Simulation summary

Y on Al's site in a stack of amorphous Al2O3 between Mo(110) electrodes, 2.7 Å from the electrode's outer plane at interface 1, at a site bonded to 4 O, 8.9×10¹³ per cm² | HSE (remark: one site in one model; includes a wider rearrangement of the stack; another form of the defect shifts it differently; only its sign was checked against measurements) | shift of the electron barrier (positive if the effective work function rises): 0.33 eV
rutile TiO2 with 6 Ti replaced by Ge in a supercell of 8 formula units, one quasi-random cell, stress-free, space group Imm2, the ideal rutile cell's axes a ≤ b, single domain at 0 K and fixed strain | LDA (remark: the same calculation in r2SCAN+rVV10 missed its lab check; a very soft mode makes the permittivity uncertain along one axis; functionals disagree over twofold along one direction; undoped rutile TiO2 comes out much too soft) | lowest principal static permittivity: 17.8 | middle principal static permittivity: 27.3 | highest principal static permittivity: 119
InP(100)-(2×2), ending in P dimers with one H each, etch step *PH + HI(g) → I (on 1 P) + *PH-H (HI splitting its H-I bond), 1.39 nm² supercell | rev-vdW-DF2//r2SCAN+rVV10 (remark: not checked against measurements; a lower path may exist) | activation barrier (from the adsorbed state): 0.75 eV | transition-state energy (relative to the separated reactants): 0.44 eV | reverse barrier: 0.07 eV
otherwise hydrogen-saturated 2×1 silicon (001) surface, band of the symmetric Si-H stretch of SiH3 bonded to Ge (2 modes per cell) at the reacting site after the step Si2H6(g) → SiH3* + SiH3* (at neighbouring atoms of two dimers in one row (bare Ge and bare Ge)), 2.4 nm² surface cell | rev-vdW-DF2 (remark: the product may have lower forms) | harmonic wavenumber (intensity-weighted mean): 2127 cm-1
bare W(110), reaction Si2Cl6 → Si2Cl5* + Cl* at a full inhibitor layer of butanethiol (bound by BuSH → C4H9* + S* + ½ H2; 2.7 per nm²), 1.48 nm² cell | rev-vdW-DF2//r2SCAN+rVV10 (remark: not checked against measurements) | reaction energy (from the separated reactants to the adsorbed products): -0.26 eV
the reaction Ir(acac)(CO)2* + H* → Ir(CO)2* + Hacac* on Al/Ir-terminated IrAl(110), Hacac: acetylacetone (enol), acac: acetylacetonate | RPBE//rev-vdW-DF2 (remark: this method puts whole depositions too far uphill) | reaction energy (each species adsorbed separately): 0.31 eV
B2(ads) → 2 B(ads) on Ir(111) | optB88-vdW//rev-vdW-DF2 (remark: not checked against measurements) | reaction energy (each species adsorbed separately): -0.16 eV
cubic aluminum phosphide, Co substituting for Al, defect density 1e20 cm-3, -1 charge state, 3 unpaired spins, electron-phonon scattering not included | r2SCAN + T-matrix and Boltzmann transport (remark: this method missed its lab check on dopants that give free carriers; the defect's scattering is probably a little low; leaves out scattering by the defect's spin or reorientation) | lattice thermal conductivity at 300 K (free paths limited by boundaries to 20 nm): 11.9 W/(m K) | lattice thermal conductivity at 300 K (free paths limited by boundaries to 100 nm): 25.6 W/(m K) | lattice thermal conductivity at 300 K (free paths limited by boundaries to 1000 nm): 46.0 W/(m K)
gas-phase dissociative ionization e⁻ + BiMe2 → BiMe + CH3⁺ + 2 e⁻ | ωB97M-V//ωB97X-D3(BJ) (remark: not checked against measurements) | thermochemical threshold energy at 0 K: 11.55 eV
bare anatase TiO2(101), ordered monolayer of the phosphonic acid C11H25O3P (R-PO(OH)2 → RPO3H* + H*, R = undecyl, H* on a surface anion), 3.45 molecules per nm², 2 per cell | r2SCAN+rVV10 on rev-vdW-DF2 geometries (remark: not checked against measurements) | reaction energy per molecule (from the uncoated surface and the gas, negative if favourable): -3.19 eV
the gas-phase reaction Al(CH3)3 + SiH3NHSiH3 → Al(N(SiH3)2)(CH3)2 + CH4, second reactant: a molecular model of an imide bridge; surface modeled: silicon nitride | PW6B95-D3(BJ)//ωB97X-D3(BJ) (remark: not checked against measurements) | reaction enthalpy at 298 K: -119.2 kJ/mol
WF6* on diamond(100)-2×1 with singly H-terminated dimer atoms, coverage 0.99 × 10¹⁴ cm⁻², molecular state | HSE06-D3//r2SCAN+rVV10 (remark: not checked against measurements; the gap nearly closes, so it's sensitive to the cell and method) | adsorption energy (negative if bound): -0.28 eV